At the DFT (r2SCAN) level, VCuZn intermetallic (space group No. 107) shows a number of electrons in occupied 3d states per V atom of 4.1, a DOS-weighted average of E − EF over occupied V 3d states of -1.49 eV, a number of electrons in occupied 3d states per Cu atom of 9.7, a DOS-weighted average of E − EF over occupied Cu 3d states of -3.29 eV, a number of electrons in occupied 3d states per Zn atom of 10 and a DOS-weighted average of E − EF over occupied Zn 3d states of -7.50 eV.

According to DFT (r2SCAN), the strontium copper gallium selenide SrCu2GaSe4 (space group No. 121) has a number of electrons in occupied 3d states per Cu atom of 9.7, a DOS-weighted average of E − EF over occupied Cu 3d states of -2.23 eV, a number of electrons in occupied 4s states per Ga atom of 1.0, a DOS-weighted average of E − EF over occupied Ga 4s states of -7.74 eV, a number of electrons in occupied 4p states per Ga atom of 1.8 and a number of electrons in occupied 4p states per Se atom of 4.8.

At the DFT (r2SCAN) level, Be6SrON4 (space group No. 15) shows a number of electrons in occupied 2p states per O atom of 5.1, a normalized first moment of the occupied O 2p projected density of states about the VBM of -3.59 eV, a number of electrons in occupied 2p states per N atom of 4.4 and a normalized first moment of the occupied N 2p projected density of states about the VBM of -2.93 eV.

At the DFT (r2SCAN) level, LuFe6Ga6 (space group Immm) shows a number of electrons in occupied 4s states per Ga atom of 1.2, a DOS-weighted average of E − EF over occupied Ga 4s states of -6.71 eV, a number of electrons in occupied 4p states per Ga atom of 2.3 and a DOS-weighted average of E − EF over occupied Ga 4p states of -3.58 eV.

At the r2SCAN+rVV10 level, the cesium rhodium iridium antimonide CsRhIrSb2 (space group No. 119) shows a number of electrons in occupied 5s states per Sb atom of 1.7, a DOS-weighted average of E − EF over occupied Sb 5s states of -10.07 eV, a number of electrons in occupied 5p states per Sb atom of 3.5 and a DOS-weighted average of E − EF over occupied Sb 5p states of -3.72 eV.

According to DFT (r2SCAN), the titanium copper tin nitride Ti4CuSnN2 (space group No. 187) has a number of electrons in occupied 3d states per Ti atom of 2.8, a DOS-weighted average of E − EF over occupied Ti 3d states of -2.58 eV, a number of electrons in occupied 3d states per Cu atom of 9.7, a DOS-weighted average of E − EF over occupied Cu 3d states of -3.09 eV, a number of electrons in occupied 5s states per Sn atom of 1.4 and a DOS-weighted average of E − EF over occupied Sn 5s states of -8.30 eV.

According to DFT (r2SCAN), Sc5Zn24 intermetallic (space group No. 217) has a number of electrons in occupied 3d states per Sc atom of 2.4, a DOS-weighted average of E − EF over occupied Sc 3d states of -1.83 eV, a number of electrons in occupied 3d states per Zn atom of 10 and a DOS-weighted average of E − EF over occupied Zn 3d states of -7.59 eV.

At the DFT (r2SCAN) level, BaAgAu2Ga (space group I-4m2) shows a number of electrons in occupied 4s states per Ga atom of 1.6, a DOS-weighted average of E − EF over occupied Ga 4s states of -5.84 eV, a number of electrons in occupied 4p states per Ga atom of 2.4 and a DOS-weighted average of E − EF over occupied Ga 4p states of -2.87 eV.

According to DFT (r2SCAN), Ga2SbP (space group No. 122) has a number of electrons in occupied 4s states per Ga atom of 1.1, a normalized first moment of the occupied Ga 4s projected density of states about the VBM of -7.10 eV, a number of electrons in occupied 4p states per Ga atom of 1.9, a number of electrons in occupied 5s states per Sb atom of 1.4, a normalized first moment of the occupied Sb 5s projected density of states about the VBM of -9.36 eV and a number of electrons in occupied 5p states per Sb atom of 3.4.

According to r2SCAN+rVV10, BiGe2Te4 (space group Cmcm) has a number of electrons in occupied 4p states per Ge atom of 2.3, a number of electrons in occupied 5s states per Te atom of 1.8, a DOS-weighted average of E − EF over occupied Te 5s states of -11.01 eV, a number of electrons in occupied 5p states per Te atom of 4.2 and a DOS-weighted average of E − EF over occupied Te 5p states of -2.54 eV.

According to DFT (r2SCAN), the neodymium copper oxide NdCuO2 (space group No. 166) has a number of electrons in occupied 5d states per Nd atom of 1.2, a normalized first moment of the occupied Nd 5d projected density of states about the VBM of -3.46 eV, a number of electrons in occupied 3d states per Cu atom of 9.6, a normalized first moment of the occupied Cu 3d projected density of states about the VBM of -1.04 eV, a number of electrons in occupied 2p states per O atom of 5.0 and a normalized first moment of the occupied O 2p projected density of states about the VBM of -3.34 eV.

At the DFT (r2SCAN) level, LaRu2RhGa4 (space group R-3m) shows a number of electrons in occupied 4d states per Rh atom of 8.4, a DOS-weighted average of E − EF over occupied Rh 4d states of -2.78 eV, a number of electrons in occupied 4s states per Ga atom of 1.0, a DOS-weighted average of E − EF over occupied Ga 4s states of -6.89 eV, a number of electrons in occupied 4p states per Ga atom of 2.0 and a DOS-weighted average of E − EF over occupied Ga 4p states of -3.37 eV.

At the DFT (r2SCAN) level, FrAsTeO6 (space group No. 149) shows a number of electrons in occupied 4s states per As atom of 0.7, a normalized first moment of the occupied As 4s projected density of states about the VBM of -9.10 eV, a number of electrons in occupied 4p states per As atom of 1.2, a normalized first moment of the occupied As 4p projected density of states about the VBM of -4.83 eV, a number of electrons in occupied 5s states per Te atom of 0.8 and a normalized first moment of the occupied Te 5s projected density of states about the VBM of -9.29 eV.

At the r2SCAN+rVV10 level, HgBaGeS4 (space group No. 40) shows a number of electrons in occupied 5p states per Ba atom of 6.0, a normalized first moment of the occupied Ba 5p projected density of states about the VBM of -11.84 eV, a number of electrons in occupied 5d states per Hg atom of 9.9, a normalized first moment of the occupied Hg 5d projected density of states about the VBM of -6.09 eV, a number of electrons in occupied 4s states per Ge atom of 1.2 and a normalized first moment of the occupied Ge 4s projected density of states about the VBM of -9.99 eV.

According to DFT (r2SCAN), the calcium nickel rhodium carbide Ca4Ni2RhC5 (space group No. 12) has a number of electrons in occupied 3d states per Ni atom of 8.8, a DOS-weighted average of E − EF over occupied Ni 3d states of -1.95 eV, a number of electrons in occupied 4d states per Rh atom of 8.2, a DOS-weighted average of E − EF over occupied Rh 4d states of -2.28 eV, a number of electrons in occupied 2p states per C atom of 3.5 and a DOS-weighted average of E − EF over occupied C 2p states of -4.58 eV.

At the r2SCAN+rVV10 level, ZnK2GeS4 (space group No. 82) shows a number of electrons in occupied 3p states per K atom of 6.0, a normalized first moment of the occupied K 3p projected density of states about the VBM of -12.85 eV, a number of electrons in occupied 3d states per Zn atom of 10, a normalized first moment of the occupied Zn 3d projected density of states about the VBM of -6.01 eV, a number of electrons in occupied 4s states per Ge atom of 1.2 and a normalized first moment of the occupied Ge 4s projected density of states about the VBM of -9.86 eV.